DFT results

crystal; symmetry; system; functional; remark; result
indium nitride(10-10) slab; -; 9.2 Å film; HSE06 hybrid DFT; -; ionization potential (IP) 5.67 eV
IrGa2; P-62m; Sn substituting for Ga (12-fold site), 1 in 18; r2SCAN meta-GGA; -; energy of substitution 1.04 eV
Nb2NiS4; P-1; -; GFN1-xTB (tight binding); -; D(E) averaged from about 0.4 eV below to about 0.4 eV above E_F 1.073 states/eV per atom
Au1 In1 Te3 Zr1; P-1; Hg_In center, 1 in 6; OFR2; doubtful: it includes the strain energy of another functional's geometry; energy of substitution 0.28 eV
Ba2 La1 Ru6 Sb6; Fmmm; -; GGA-PBEsol; doubtful: it relaxed to a cell whose proportions differ from the given one's by over 8%; "D(E) averaged from about 0.4 eV below to about 0.4 eV above E_F 0.502 states/eV per atom; formation energy referenced to the I4/mmm phases of BaRu2Sb2 and LaRu2Sb2 15.98 meV/atom"
K2 Mg1 S1 Se3 Zr1; Pm; -; MVS; doubtful; directionally averaged hole effective mass (harmonic mean) 0.603 m0
Cl4 Cs2 O2 Os1; I4/mmm; -; SG4; -; "direction-averaged optical dielectric constant 2.683; long-wavelength index of refraction (isotropic average) 1.638"
O1 Sn2 Ti6; Fm-3m; -; SevenNet-l3i5 (machine-learned potential); -; volume per atom 16.2 Å^3/atom
Ga1 N2 Ni1 Ti4(11-20) slab; P-6m2; 7.4 Å film; BEEF-vdW; doubtful: it includes the strain energy of another functional's geometry; surface energy 2.04 J/m^2
Au1 In3 Ti4; P4/mmm; -; HSE06 hybrid DFT; doubtful: it includes the strain energy of another functional's geometry; ΔE_f -0.24 eV atom⁻¹
P1 Pt4 Se31 Sn8 Ta4; P3m1; -; HSE06 hybrid DFT; -; D(E) averaged from about 0.4 eV below to about 0.4 eV above E_F 0.200 states/eV per atom
Be1 S4 Zn3; I-42m; -; HSE06 hybrid DFT; -; "theoretical widest gap in the density of states around E_F 3.922 eV; theoretical gap between the highest occupied and lowest unoccupied levels 3.922 eV"
Pd3 W1; -; (100)-oriented film, about 9 Å thick ({0001} on the underlying hexagonal axes); GGA-PBEsol; -; "cell parameter a 4.785 Å; cell length b 5.381 Å; mean NN distance 2.637 Å; distance between the outermost atomic planes 6.798 Å"
Al2 O1 Y6(111) slab; Fm-3m; 16.4 Å film; r2SCAN meta-GGA; -; surface energy 1.15 J/m^2
As5 Ga5 In1 P1; Cm; -; r2SCAN meta-GGA; -; "mass density 5.178 g/cm3; mean NN distance 2.437 Å; cell parameter a 17.59 Å; cell length b 4.037 Å; length of lattice vector c 8.066 Å; conventional unit cell angle β 103.2 degrees"
Bi5Sb7; -; (010) film, about 13 Å thick ({11-20} on the underlying hexagonal axes), with Sn for the outermost Sb; GGA-PBEsol; -; D(E) averaged from about 0.2 eV below to about 0.2 eV above E_F 0.439 states/eV per atom
Co1 Nb1; P21/m; -; r²SCAN+rVV10; -; D(E) averaged from about 0.4 eV below to about 0.4 eV above E_F 0.703 states/eV per atom
Hf2 Ir1 Si2(100) slab; P4/mbm; 12.4 Å film; optPBE-vdW; -; work function 4.12 eV
Cu2 Li1 S2 Se2 Ta1; P2; -; WC; -; ΔE_f -0.70 eV atom⁻¹
KCoCl3; P63/mmc; (10-10) surface, 11.8 Å film; GGA-PBEsol; -; work function 4.66 eV
Bi2 Ti1; I4/mcm; -; GGA-PBEsol; -; lowest zone-centre optic mode frequency (negative when imaginary) 73.23 1/cm
Al1 Ni5 Pt6(100) slab; C2/m; 19.4 Å film; GGA-PBEsol; -; "mean NN distance 2.585 Å; distance between the top and bottom atomic planes of the slab 17.17 Å; smallest interatomic separation 2.552 Å"
C1 Ge1 Si3; R-3m; C_Ge (q = 0) center, 40-atom cell; HSE06 hybrid DFT; -; D(E) averaged from about 0.4 eV below to about 0.4 eV above E_F 0.058 states/eV per atom
copper(III) oxide; Cmmm; Vac_Cu (q = 0) center (site 1 of 3), 30-atom cell; r2SCAN meta-GGA; -; "D(E) averaged from about 0.4 eV below to about 0.4 eV above E_F 0.426 states/eV per atom; spin polarisation in the vicinity of the Fermi level -23.82 %; net magnetic moment of the simulation cell (spin only) 10.77 Bohr magnetons; largest local spin magnetic moment μ_spin 0.792 Bohr magnetons"